DFT results

| Formula | System | Functional | Remark | Result |
|---|---|---|---|---|
| β-Si$_{3}$N$_{4}$(0001) surface with 6.0 NH$_{2}$ and 6.0 NH groups per nm² | etch step (*N)2(*NH)Si(CF3) + H2O(g) → (*N)2Si(CF3)(OH) + *NH2 (H2O breaking the Si-N back bond (to *NH)), 1.50 nm^2 surface supercell | r2SCAN+rVV10 | - | bond distance of the new Si–O bond in the final state 1.69 Å; bond distance of the new N–H bond in the final state 1.01 Å |
| gas-phase reaction AuMe3(PH3) → AuMe3 + PH3 | - | PBE0-D3(BJ) | this method missed its lab check | bond dissociation enthalpy at 298 K 121.7 kJ mol⁻¹; ΔS of reaction at T = 298 K and p = 1 bar 151 J/(mol K) |
| gaseous ZrCp(NH2)2 | name: diamido(cyclopentadienyl)zirconium | ωB97M-V without VV10//ωB97X-D3(BJ) | not checked against measurements | orientationally averaged static electronic polarizability 17.4 Å^3 |
| Al vacancy on Al/Ta-terminated D022 Al3Ta(112) | without surface reconstruction | DFT-r2SCAN | not checked against measurements; its lowest form is Ta vacancy plus Ta on Al's site | Vineyard attempt frequency along [11$\bar{1}$] 13 THz; size of the imaginary frequency along the reaction coordinate at the transition state, migration along [11$\bar{1}$] 4.1 THz |